Simulation summary

Zr-V-W compound ZrV4W (F-43m), under 6 GPa pressure by optB88-vdW -> theoretical bandgap energy 0.00 eV
cesium lithium scandium chloride Cs2LiScCl6 (P-3m1) by HSE06 -> theoretical bandgap energy 5.54 eV
Sn2PtS4Se2 (C2/m), (100) plane strained biaxially by -0.5% by r2SCAN50 -> theoretical bandgap energy 3.17 eV
Ni-Au compound NiAu (P4/nmm), under 2 GPa pressure by r2SCAN+rVV10 -> theoretical bandgap energy 0.00 eV